orthorhombic TaWMo (Cmmm) / DFT-r2SCAN / E_form -0.11 eV per atom
alpha-GeSe (Pnma), sheet, 1 layer / DFT (LDA) / E_form -0.10 eV per atom
hexagonal Cs6O2ICl (P-6m2) / DFT (LDA) / E_form -1.80 eV per atom
monoclinic ZrMo3Te8 (Pm), Bi dopant on a Te site (site 3 of 8), substitution level 1/16 / DFT (LDA) (remark: doubtful: it includes the strain energy of another functional's geometry) / substitution energy 0.59 eV
rhombohedral Zr2Pt2GeSi(11-20) (R3m), t_film = 8.7 Å / DFT-PBE / EA 3.85 eV
rhombohedral C (R-3m), 2D slab, 3-layer-thick film / rev-vdW-DF2 / average nearest-neighbor distance 1.423 Å / geometric thickness (center to center of the outermost atoms) 6.902 Å / average interlayer spacing 3.451 Å
tetragonal PtS(101) (P42/mmc), t_film = 9.0 Å / WC / ionisation energy 5.46 eV
rhombohedral SnBiSbTe4 (R3m), 2D slab, 1-layer / DFT-HSE06 / calculated minimum direct band gap 1.090 eV
Cd3In2SiO8 (Cm) / DFT-PBE / avg. distance from Cd to its 4 NNs 2.221 Å
FeSi-type OsSi (P213) / DFT-PBE / calculated band gap 0.51 eV; vs experimental value: band gap 0.34 eV (cubic)
tetragonal CoAl4(001) (I4/m), t_film = 3.8 Å / DFT (LDA) / calculated band gap 0.00 eV
trigonal InBNP (P3m1) / PW91 (remark: doubtful: it includes the strain energy of another functional's geometry) / E_form -0.22 eV per atom
Ga5SbP3As (P1) / optB88-vdW / average volume per atom 23.3 A^3/atom
tetragonal Sr2RuNbO6 (I4/m), neutral Sr vacancy, 30 atoms per supercell, pure elements as reference / DFT-PBEsol / formation energy E_f 4.94 eV
A7 Sb / DFT (LDA) (remark: doubtful) / density of states within about 0.2 eV of the Fermi energy 0.060 states/eV per atom
w-BN (P63mc), (10-10) surface, 11.0 Å film / DFT-PBEsol / average nearest-neighbor distance 1.510 Å / film thickness (nucleus to nucleus) 9.419 Å / shortest interatomic contact 1.390 Å
Bh CoPt / DFT-PBE (remark: doubtful: it includes the strain energy of another functional's geometry) / E_form -0.02 eV per atom; vs experimental value: CoPt (P4/mmm): formation enthalpy -26.8 kJ/mol, or -0.139 eV/atom (ordered)
D03-ordered Fe3Al / DFT (LDA) / density of states within about 0.4 eV of the Fermi energy 1.116 states/eV per atom / spin polarization near the Fermi level -4.66 % / largest local magnetic moment (spin contribution) 2.217 Bohr magnetons; vs experimental value: ordered moment 2.14 μB (for Fe, Fe I site)
C49 HfSi2(110), t_film = 3.6 Å / PET-OMAD-S (machine-learned potential) / surface formation energy 2.07 J m-2
tetragonal MgCdTe2 (P-4m2), Bi dopant on a Mg site, substitution level 1/8 / DFT-PBEsol / largest local magnetic moment (spin contribution) 0.191 Bohr magnetons
chalcopyrite MgSnAs2(110), t_film = 10.8 Å / DFT-PBEsol / calculated band gap 0.74 eV
monoclinic SnGe4SiN8 (Pm) / DFT-PBEsol / G_Hill 61.21 GPa / Young's modulus E in the Hill approximation 164.9 GPa / Hill-averaged Poisson ratio 0.347 / empirically estimated Vickers hardness 9.242 GPa
CoFe (P-6m2), (11-20) surface, 3.7 Å film / DFT-PBE (remark: not the ground state) / density of states within about 0.2 eV of the Fermi energy 1.141 states/eV per atom / largest local magnetic moment (spin contribution) 2.920 Bohr magnetons
rhombohedral CdGePAs (R3m) / DFT-PBEsol / density of states within about 0.2 eV of the Fermi energy 0.198 states/eV per atom / mean magnitude of the group velocity on the Fermi surface 3.794 10⁵ m/s